{"formula": "bare (110) face of RuAl", "case": "F atom (bonded to Al and Ru of the surface; one of 2 alike) of reacted CF3 (split into CF (on Ru) and 2 × F (on Al and Ru)), θ = 1.00 nm⁻²", "xc": "r²SCAN ΔSCF on r²SCAN+rVV10 geometries", "remark": "not checked against measurements; other products may be lower", "core-level F 1s binding-energy shift (relative to F bonded to H in gaseous HF, after adding the adsorbate-free surface's work function) [eV]": -5.27, "initial-state part of the F 1s shift (relative to F bonded to H in gaseous HF, after adding the adsorbate-free surface's work function) [eV]": 0.08, "final-state (screening) part of the F 1s shift (relative to F bonded to H in gaseous HF, after adding the adsorbate-free surface's work function) [eV]": -5.35}
{"formula": "non-crystalline InGaZnO₄ carrying 6.9 OH per nm² of surface", "case": "F atom (bonded to B, and to Ga of the surface) of intact adsorbed BF3, θ = 0.86 nm⁻²", "xc": "r²SCAN ΔSCF on r²SCAN+rVV10 geometries", "remark": "not checked against measurements; one small patch, and a learned potential made the glass; the surface is metastable, as it has a lower form; partly dissociated, with a bond stretched by over 18%; a bond of the surface opens", "core-level F 1s binding-energy shift (relative to F bonded to B in gaseous BF3) [eV]": -3.81, "initial-state part of the F 1s shift (relative to F bonded to B in gaseous BF3) [eV]": -1.40, "final-state (screening) part of the F 1s shift (relative to F bonded to B in gaseous BF3) [eV]": -2.41}
{"formula": "hydroxylated monoclinic ZrO₂ (-111) facet with 4.5 μ-OH groups per nm²", "case": "F atom (bonded to C; one of 6 alike) of intact adsorbed hexafluoroacetylacetone (enol), θ = 0.75 nm⁻²", "xc": "HSE06 ΔSCF on r²SCAN+rVV10 geometries", "remark": "not checked against measurements; at best metastable, as a reacted form is lower; a bond of the surface opens", "core-level F 1s binding-energy shift (relative to F bonded to C in gaseous Hhfac, 1.34 Å from its heavy neighbour) [eV]": -1.69}
{"formula": "low-cristobalite SiO₂ (101) facet terminated by single silanols at 4.9/nm²", "case": "F atom (bonded to Si; accepting an H bond from O; one of 2 alike) of intact adsorbed SiF2, θ = 0.61 nm⁻²", "xc": "PBEsol ΔSCF on r²SCAN+rVV10 geometries", "remark": "not checked against measurements; at best metastable, as a reacted form is lower", "core-level F 1s binding-energy shift (relative to F bonded to Si in gaseous SiF2) [eV]": -1.50}
{"formula": "O(2×2)/Ru(0001) surface with hcp-site O at 1/4 ML coverage", "case": "F atom (bonded to 3 Ru of the surface) of reacted NF3 (split into FN (on Ru) and 2 × F (on Ru)), θ = 0.99 nm⁻²", "xc": "PBEsol ΔSCF on r²SCAN+rVV10 geometries", "remark": "not checked against measurements; other products may be lower", "core-level F 1s binding-energy shift (relative to F bonded to N in gaseous NF3, after adding the adsorbate-free surface's work function) [eV]": -6.29}
{"formula": "pristine Ir(111)", "case": "F atom (bonded to Ti, and to Ir of the surface; one of 2 alike) of intact adsorbed TiF4, θ = 0.98 nm⁻²", "xc": "PBEsol ΔSCF on r²SCAN+rVV10 geometries", "remark": "not checked against measurements", "core-level F 1s binding-energy shift (relative to F bonded to Ti in gaseous TiF4, after adding the adsorbate-free surface's work function) [eV]": -3.70}
{"formula": "pristine Mo(110)", "case": "F atom (bonded to 3 Mo of the surface; one of 6 alike) of reacted SF6 (split into S (on Mo) and 6 × F (on Mo)), θ = 0.89 nm⁻²", "xc": "PBEsol ΔSCF on r²SCAN+rVV10 geometries", "remark": "not checked against measurements; other products may be lower", "core-level F 1s binding-energy shift (relative to F bonded to S in gaseous SF6, after adding the adsorbate-free surface's work function) [eV]": -5.32}
{"formula": "hydroxylated alpha-phase Al₂O₃ (0001) with 15.3 × 10¹⁴ bridging OH groups per cm²", "case": "F atom (in a molecule with no bond to the surface; bonded to C; one of 6 alike) of intact adsorbed hexafluoroacetylacetone (enol), θ = 0.73 nm⁻²", "xc": "HSE06 ΔSCF on r²SCAN+rVV10 geometries", "remark": "not checked against measurements; at best metastable, as a reacted form is lower; less sure, as electrons probably drifted into a level that the hole pulls down", "core-level F 1s binding-energy shift (relative to F bonded to C in gaseous Hhfac, 1.34 Å from its heavy neighbour) [eV]": -1.10}
{"formula": "a-Si₃N₄ with 4.3 NH₂/nm² and 4.3 NH/nm²", "case": "F atom (bonded to W; one of 5 alike) of intact adsorbed WF6, θ = 0.86 nm⁻²", "xc": "PBEsol ΔSCF on r²SCAN+rVV10 geometries", "remark": "not checked against measurements; one small patch, and a learned potential made the glass; the surface is metastable, as it has a lower form; partly dissociated, with a bond stretched by over 18%; less sure, as electrons probably drifted into a level that the hole pulls down", "core-level F 1s binding-energy shift (relative to F bonded to W in gaseous WF6) [eV]": -4.24}
{"formula": "wurtzite ZnO", "sg": "P6₃mc, No. 186", "case": "Li–F complex (Li_Zn–F_O), charge 0, atom: F with 3 Zn at 2.11 to 2.14 Å and 1 Li at 2.12 Å, part of the defect", "xc": "PBEsol ΔSCF on r²SCAN geometries", "remark": "such values missed their lab check, which had only other elements", "core-level F 1s binding-energy shift (relative to F on O's site at charge +1) [eV]": -0.47}
{"formula": "pristine Cu(111)", "case": "F atom (in FN; bonded to N) of reacted NF3 (split into FN (on Cu) and 2 × F (on Cu)), θ = 1.14 nm⁻²", "xc": "PBEsol ΔSCF on r²SCAN+rVV10 geometries", "remark": "not checked against measurements; other products may be lower", "core-level F 1s binding-energy shift (relative to F bonded to N in gaseous NF3, after adding the adsorbate-free surface's work function) [eV]": -5.55}
{"formula": "bare TiN(100)", "case": "F atom (bonded to Hf, and to Ti of the surface; one of 4 alike) of intact adsorbed HfF4, coverage 0.86 per nm²", "xc": "RPBE ΔSCF on r²SCAN+rVV10 geometries", "remark": "not checked against measurements", "core-level F 1s binding-energy shift (relative to F bonded to Hf in gaseous HfF4, after adding the adsorbate-free surface's work function) [eV]": -4.10}
{"formula": "clean (-111)-oriented monoclinic HfO₂ surface", "case": "F atom (bonded to C; one of 6 alike) of intact adsorbed octafluorocyclobutane, θ = 0.76 nm⁻²", "xc": "HSE06 ΔSCF on r²SCAN+rVV10 geometries", "remark": "not checked against measurements", "core-level F 1s binding-energy shift (relative to F bonded to C in gaseous C4F8) [eV]": -0.27}
{"formula": "hydroxylated (001) surface of anatase TiO₂ with 4.7 terminal OH groups per nm²", "case": "F atom (in F5Mo; bonded to Mo; one of 3 alike) of reacted MoF6 (split into F5MoO (with O from the slab, on Ti) and F (on Ti)), θ = 0.78 nm⁻²", "xc": "r²SCAN ΔSCF on r²SCAN+rVV10 geometries", "remark": "not checked against measurements; the real surface's full reconstruction is left out; other products may be lower; less sure, as electrons probably drifted into a level that the hole pulls down", "core-level F 1s binding-energy shift (relative to F bonded to Mo in gaseous MoF6) [eV]": -1.65, "final-state (screening) part of the F 1s shift (relative to F bonded to Mo in gaseous MoF6) [eV]": -1.17}
{"formula": "pristine W(110)", "case": "F atom (bonded to 2 W of the surface; one of 2 alike) of reacted F2 (split into 2 × F (on W)), θ = 0.88 nm⁻²", "xc": "r²SCAN ΔSCF on r²SCAN+rVV10 geometries", "remark": "not checked against measurements; other products may be lower", "core-level F 1s binding-energy shift (relative to F bonded to F in gaseous F2, after adding the adsorbate-free surface's work function) [eV]": -7.45, "initial-state part of the F 1s shift (relative to F bonded to F in gaseous F2, after adding the adsorbate-free surface's work function) [eV]": -2.51, "final-state (screening) part of the F 1s shift (relative to F bonded to F in gaseous F2, after adding the adsorbate-free surface's work function) [eV]": -4.94}
{"formula": "bare (100)-oriented silicon surface with asymmetric dimers in a primitive (2×2) pattern", "case": "F atom (bonded to Si of the surface; F-surface Si 1.58 Å; one of 2 alike) of reacted NF3 (split into N (on Si) and 3 × F (on Si)), θ = 0.85 nm⁻²", "xc": "r²SCAN ΔSCF on r²SCAN+rVV10 geometries", "remark": "not checked against measurements; other products may be lower", "core-level F 1s binding-energy shift (relative to F bonded to N in gaseous NF3) [eV]": -3.50, "initial-state part of the F 1s shift (relative to F bonded to N in gaseous NF3) [eV]": -1.78, "final-state (screening) part of the F 1s shift (relative to F bonded to N in gaseous NF3) [eV]": -1.72}
{"formula": "bare C54-TiSi2(001)", "case": "F atom (bonded to W; F-W 1.90 Å) of intact adsorbed WF6, coverage 0.64 per nm²", "xc": "r²SCAN ΔSCF on r²SCAN+rVV10 geometries", "remark": "not checked against measurements; the thin slab distorts; the surface is metastable, as it has a lower form; at best metastable, as a reacted form is lower", "core-level F 1s binding-energy shift (relative to F bonded to W in gaseous WF6, after adding the adsorbate-free surface's work function) [eV]": -6.82, "initial-state part of the F 1s shift (relative to F bonded to W in gaseous WF6, after adding the adsorbate-free surface's work function) [eV]": -4.37, "final-state (screening) part of the F 1s shift (relative to F bonded to W in gaseous WF6, after adding the adsorbate-free surface's work function) [eV]": -2.45}
{"formula": "bare cubic TaN(100), distorted", "case": "F atom (bonded to Mo, and to Ta of the surface; one of 4 alike) of intact adsorbed MoF6, coverage 0.65 per nm²", "xc": "r²SCAN ΔSCF on r²SCAN+rVV10 geometries", "remark": "not checked against measurements; the thin slab distorts; the surface is metastable, as it has a lower form; the slab is probably too thin, so it may be 0.4 eV off; at best metastable, as a reacted form is lower", "core-level F 1s binding-energy shift (relative to F bonded to Mo in gaseous MoF6, after adding the adsorbate-free surface's work function) [eV]": -5.05, "initial-state part of the F 1s shift (relative to F bonded to Mo in gaseous MoF6, after adding the adsorbate-free surface's work function) [eV]": -2.62, "final-state (screening) part of the F 1s shift (relative to F bonded to Mo in gaseous MoF6, after adding the adsorbate-free surface's work function) [eV]": -2.43}
{"formula": "bare (10-10) face of AlN", "case": "F atom (bonded to W; F-W 1.87 Å) of intact adsorbed WF6, θ = 1.08 nm⁻²", "xc": "HSE06 ΔSCF on r²SCAN+rVV10 geometries", "remark": "not checked against measurements; partly dissociated, with a bond stretched by over 18%; at best metastable, as a reacted form is lower; less sure, as electrons probably drifted into a level that the hole pulls down", "core-level F 1s binding-energy shift (relative to F bonded to W in gaseous WF6) [eV]": -3.47}
{"formula": "HfZrO₄", "sg": "Pc, No. 7", "case": "vacancy–F complex (V_Zr–F_O), polar orthorhombic phase, Hf and Zr in alternate (001) planes, charge -3, on the O site with 2 Zr at 2.04 to 2.16 Å and 1 Hf at 2.13 Å, atom: F with 1 Hf at 2.11 Å, 1 Zr at 2.19 Å and 2 O at 2.46 to 2.71 Å, part of the defect", "xc": "PBEsol ΔSCF on r²SCAN geometries", "remark": "such values missed their lab check, which had only other elements", "core-level F 1s binding-energy shift (relative to F on O's site at charge +1) [eV]": -1.73}
{"formula": "clean NiSi(010) surface (indexed in Pnma with b as the shortest axis)", "case": "F atom (bonded to Si of the surface) of adsorbed atomic F, θ = 0.89 nm⁻²", "xc": "r²SCAN ΔSCF on r²SCAN+rVV10 geometries", "remark": "not checked against measurements; the thin slab distorts; the surface is metastable, as it has a lower form", "core-level F 1s binding-energy shift (relative to F bonded to H in gaseous HF, after adding the adsorbate-free surface's work function) [eV]": -4.51, "initial-state part of the F 1s shift (relative to F bonded to H in gaseous HF, after adding the adsorbate-free surface's work function) [eV]": 0.03, "final-state (screening) part of the F 1s shift (relative to F bonded to H in gaseous HF, after adding the adsorbate-free surface's work function) [eV]": -4.54}
{"formula": "CaF₂", "sg": "Fm-3m, No. 225", "case": "H–F complex (Hᵢ–Fᵢ), charge 0, atom: F with 1 H at 1.00 Å, 8 F at 2.32 to 2.47 Å and 5 Ca at 2.63 to 2.85 Å, part of the defect", "xc": "r²SCAN ΔSCF", "remark": "such values missed their lab check, which had only other elements", "core-level F 1s binding-energy shift (relative to the perfect crystal) [eV]": 1.92, "initial-state part of the F 1s shift (relative to the perfect crystal) [eV]": 1.47, "final-state (screening) part of the F 1s shift (relative to the perfect crystal) [eV]": 0.45}
{"formula": "bare Ge(100), with buckled dimers (p(2×2))", "case": "F atom (in F2N; bonded to N; one of 2 alike) of reacted NF3 (split into F2N (on Ge) and F (on Ge)), coverage 0.78 per nm²", "xc": "PBEsol ΔSCF on r²SCAN+rVV10 geometries", "remark": "not checked against measurements; other products may be lower; less sure, as electrons probably drifted into a level that the hole pulls down", "core-level F 1s binding-energy shift (relative to F bonded to N in gaseous NF3) [eV]": -4.46}
{"formula": "bare (110) face of NiAl", "case": "F atom (bonded to 2 Al of the surface) of reacted SF4 (split into S (on Al and Ni), 2 × F (on Al and Ni) and 2 × F (on Al)), θ = 1.08 nm⁻²", "xc": "r²SCAN ΔSCF on r²SCAN+rVV10 geometries", "remark": "not checked against measurements; other products may be lower", "core-level F 1s binding-energy shift (relative to F bonded to S in gaseous SF4, the mean over its unlike such atoms, after adding the adsorbate-free surface's work function) [eV]": -4.14, "initial-state part of the F 1s shift (relative to F bonded to S in gaseous SF4, the mean over its unlike such atoms, after adding the adsorbate-free surface's work function) [eV]": -1.04, "final-state (screening) part of the F 1s shift (relative to F bonded to S in gaseous SF4, the mean over its unlike such atoms, after adding the adsorbate-free surface's work function) [eV]": -3.10}
{"formula": "MgO", "sg": "Fm-3m", "case": "F on O's site next to interstitial H, charge 0, atom: F with 3 Mg at 1.89 Å, part of the defect", "xc": "HSE06 ΔSCF on r²SCAN geometries", "remark": "such values missed their lab check, which had only other elements", "core-level F 1s binding-energy shift (relative to F on O's site at charge +1) [eV]": -1.98}
{"formula": "bare Rh(111)", "case": "F atom (bonded to 3 Rh of the surface; one of 2 alike) of reacted F2 (split into 2 × F (on Rh)), coverage 1.01 per nm²", "xc": "r²SCAN ΔSCF on r²SCAN+rVV10 geometries", "remark": "not checked against measurements; other products may be lower", "core-level F 1s binding-energy shift (relative to F bonded to F in gaseous F2, after adding the adsorbate-free surface's work function) [eV]": -8.91, "initial-state part of the F 1s shift (relative to F bonded to F in gaseous F2, after adding the adsorbate-free surface's work function) [eV]": -3.40, "final-state (screening) part of the F 1s shift (relative to F bonded to F in gaseous F2, after adding the adsorbate-free surface's work function) [eV]": -5.51}
{"formula": "c-In₂O₃", "case": "F–C complex (F_O–C_O), charge +1, atom: F with 4 In at 2.17 to 2.57 Å and 3 O at 2.73 to 2.80 Å, part of the defect", "xc": "PBEsol ΔSCF on r²SCAN geometries", "remark": "such values missed their lab check, which had only other elements", "core-level F 1s binding-energy shift (relative to F on O's site at charge +1) [eV]": -0.53}